PdPt6Mg [Fm-3m]; vdW-DF3-opt1; D(E) averaged from about 0.4 eV below to about 0.4 eV above EF: 1.002 states/eV per atom
Sc4IrZn3 [P4/mmm], neutral Ir vacancy, 32-atom cell; r²SCAN+rVV10+SOC; D(E) averaged from about 0.4 eV below to about 0.4 eV above EF: 0.584 states/eV per atom
Ca5Ir3O12 [P-62m], Cl substituting for O (4-fold site), 1 in 24; DFT-r2SCAN; D(E) averaged from about 0.4 eV below to about 0.4 eV above EF: 0.497 states/eV per atom
BaSrMgTaO6 [F-43m], neutral O vacancy, 40-atom cell; DFT-HSE06; D(E) averaged from about 0.4 eV below to about 0.4 eV above EF: 0.414 states/eV per atom
ordered Zr0.5Ti0.5NiGe2 [P4mm], As at the Ge position (site 1 of 3), 1 in every 16 substituted; DFT-r2SCAN; D(E) averaged from about 0.4 eV below to about 0.4 eV above EF: 0.657 states/eV per atom
HfTiCu [P4/mmm]; DFT-PBEsol; D(E) averaged from about 0.4 eV below to about 0.4 eV above EF: 0.719 states/eV per atom
Y3Pt2Ni [P21/m], Ca substituting for Y (next to 1 Ni and 6 Pt), 1 in 12; BEEF-vdW; D(E) averaged from about 0.4 eV below to about 0.4 eV above EF: 0.644 states/eV per atom
Cu6Pt [R-3m], neutral Pt vacancy, supercell of 28 atoms; DFT-HSE06; D(E) averaged from about 0.4 eV below to about 0.4 eV above EF: 0.226 states/eV per atom
cubic perovskite strontium ferrate(IV) [Pm-3m], Ir at the Sr position, 1 in every 8 substituted; r²SCAN-L; D(E) averaged from about 0.4 eV below to about 0.4 eV above EF: 0.369 states/eV per atom; spin polarisation near the Fermi level: -11.86 %; total spin moment per cell: 29.89 μB; largest local magnetic moment (spin contribution): 3.358 μB
triclinic IrTe2 [P-1], As substituting for Te (site 3 of 5), 1 in 30; r²SCAN+SOC; D(E) averaged from about 0.4 eV below to about 0.4 eV above EF: 0.398 states/eV per atom
AuNiV2 [P4/mmm], neutral vanadium antisite on the Au site, supercell of 32 atoms; DFT-PBEsol; D(E) averaged from about 0.4 eV below to about 0.4 eV above EF: 1.096 states/eV per atom
WTaS3Se, neutral S vacancy (site 2 of 3) in a sheet, supercell of 36 atoms; DFT-r2SCAN; D(E) averaged from about 0.4 eV below to about 0.4 eV above EF: 0.309 states/eV per atom